According to r²SCAN-D4//ωB97X-D3(BJ), the gas-phase dissociation PMe2(iPr) → PMe(iPr) + CH3 (remark: not checked against measurements) has a BDE(0 K) of 2.85 eV.
According to ωB97M-V//ωB97X-D3(BJ), the dissociation of TaCl<sub>4</sub>(OAc) into TaCl<sub>3</sub>(OAc) and Cl in the gas phase (remark: not checked against measurements) has a BDE(0 K) of 3.77 eV.
At the B2GP-PLYP-D3(BJ)//ωB97X-D3(BJ) level, Sc–OH bond cleavage in gas-phase Sc(OH) (remark: not checked against measurements) shows a BDE(0 K) of 4.90 eV.
According to PBE0-D3(BJ)//ωB97X-D3(BJ), the gas-phase dissociation SnCl4(NHMe2) → SnCl3(NHMe2) + Cl (remark: not checked against measurements) has a BDE(0 K) of 3.29 eV.